[SevenNet-0 (machine-learned potential)] Zn2NiCo [P4/mmm, tetragonal] (remark: doubtful: it relaxed to a cell whose proportions differ from the given one's by over 8%): ΔH_f = -0.1 eV/atom
[PET-OMat-S (machine-learned potential)] HgNa2SiSe4 [I-42m, tetragonal]: ΔH_f = -0.7 eV/atom
[r2SCAN+D3(BJ)] BiVO5 [C2/c, monoclinic]: ΔH_f = -1.6 eV/atom
[optB86b-vdW] Zn2HgCd2S5 [R3m, rhombohedral] (remark: doubtful: it includes the strain energy of another functional's geometry): ΔH_f = -0.6 eV/atom
[r2SCAN meta-GGA] Sc2Pd2PBiO2 [P4mm]: ΔH_f = -1.8 eV/atom
[HSE06 hybrid DFT] PbMgSnTe3 [Imm2]: ΔH_f = -0.5 eV/atom
[LAK] Ti6SiAs [Pm-3, cubic]: ΔH_f = -0.4 eV/atom
[HSE06 hybrid DFT] Rh3Ir5 [P4/mmm, tetragonal]: ΔH_f = 0.0 eV/atom
[r2SCAN meta-GGA] Be2Ge2PBi2As [P1, triclinic]: ΔH_f = 0.0 eV/atom
[r2SCAN meta-GGA] CuNiCaSi2 [I-4m2, tetragonal]: ΔH_f = -0.5 eV/atom
[DFT-LDA] SnCa3S4 [P4/mmm, tetragonal]: ΔH_f = -1.9 eV/atom
[mBEEF] Ti2HfHg3N6 [C2/m, monoclinic]: ΔH_f = -0.6 eV/atom
[r2SCAN meta-GGA] MoW2Si6 [C222, orthorhombic]: ΔH_f = -0.3 eV/atom
[r2SCAN+rVV10] Mn4HgS2Te3 [R3m, rhombohedral] (remark: not the ground state; doubtful: it includes the strain energy of another functional's geometry): ΔH_f = -0.6 eV/atom
[rev-vdW-DF2] Hg2Zn2SeTe3 [P3m1, trigonal] (remark: doubtful: it includes the strain energy of another functional's geometry): ΔH_f = -0.2 eV/atom
[r2SCAN meta-GGA] Ga3CdSc2 [P3m1, trigonal]: ΔH_f = -0.5 eV/atom
[HSE06 hybrid DFT] Al3CuLa2 [Cm, monoclinic]: ΔH_f = -0.5 eV/atom
[HSE06 hybrid DFT] Sr3Sc2Cu2O5S2 [I4/mmm]: ΔH_f = -2.6 eV/atom
[GGA-PBEsol] Ag2PdY3 [P4/mmm, tetragonal]: ΔH_f = -0.5 eV/atom
[PBEsol+SOC] IrAg2Cu3 [P2/m] (remark: doubtful: it includes the strain energy of another functional's geometry): ΔH_f = 0.2 eV/atom
[rev-vdW-DF2] LiPt5 [P4/mmm, tetragonal]: ΔH_f = -0.1 eV/atom
[GGA-PBEsol] chalcopyrite GaAgTe2: ΔH_f = -0.2 eV/atom [experiment: formation enthalpy = -119.6 kJ/mol (298 K, EMF)]
[OFR2] AlTiIrNb [F-43m, cubic] (remark: not the ground state): ΔH_f = -0.5 eV/atom
[PET-OMat-S (machine-learned potential)] PdYAs [P-6m2, hexagonal]: ΔH_f = -1.2 eV/atom
[PET-OMAD-S (machine-learned potential)] Be2LiNaP2 [P-3m1, trigonal]: ΔH_f = -0.5 eV/atom
[SevenNet-0 (machine-learned potential)] Pt6TiZn [P4/mmm, tetragonal]: ΔH_f = -0.6 eV/atom
[MACE-MPA-0 (machine-learned potential)] RhIrBaO6 [P312, trigonal]: ΔH_f = -1.4 eV/atom
[GGA-PBEsol] ZrTi5C6 [P4/mmm]: ΔH_f = -0.9 eV/atom
[SG4] Mo2BSn [P6_3/mmc, hexagonal]: ΔH_f = -0.2 eV/atom
[r2SCAN meta-GGA] Al2Cu2TeSeS2 [P1, triclinic]: ΔH_f = -0.8 eV/atom
[GGA-PBEsol] BiAlS2 [P2/c, monoclinic]: ΔH_f = -0.8 eV/atom
[MACE-MPA-0 (machine-learned potential)] Al3Ru4Ti [I4/mmm, tetragonal]: ΔH_f = -0.7 eV/atom